{"formula": "SrSn2Se3", "case": "(010) thin film, film thickness ~11 Å, plane indexed on the ordered lattice", "xc": "HSE06", "calculated electronic band gap [eV]": 1.24}
{"formula": "Cs2Hg3Ge2S8", "sg": "P-1", "case": "(110) surface, 8.0 Å film", "xc": "r2SCAN", "calculated electronic band gap [eV]": 2.31}
{"formula": "MgYSc", "sg": "P4/nmm", "xc": "PBEsol", "calculated electronic band gap [eV]": 0.00}
{"formula": "CaI2", "sg": "R-3m", "case": "sheet, 4 layers", "xc": "r²SCAN+D3(BJ)", "calculated electronic band gap [eV]": 4.02, "measured": "bulk CaI2 (P-3m1): band gap 6.0 eV"}
{"formula": "Nb3W4Mo", "sg": "P4mm, tetragonal", "xc": "HSE06", "calculated electronic band gap [eV]": 0.00}
{"formula": "SnAsTe3", "sg": "R3m, rhombohedral", "case": "freestanding sheet, 3-layer slab", "xc": "HSE06", "calculated electronic band gap [eV]": 0.00}
{"formula": "LaYCu2", "sg": "Fm-3m, cubic", "case": "(110) surface, 5.0 Å thick film", "xc": "HSE06", "calculated electronic band gap [eV]": 0.00}
{"formula": "Mo4ReS9Te", "sg": "Cm, monoclinic", "case": "freestanding sheet, 1L nanosheet", "xc": "HSE06+D3(BJ)", "calculated electronic band gap [eV]": 0.00}